Sc2RhGa8 (space group P4/mmm, tetragonal); r2SCAN; nearest neighbours (Rh–Ga) 2.50 Å; nearest neighbours (Ga–Ga) 2.79 Å; nearest neighbours (Sc–Ga) 2.87 Å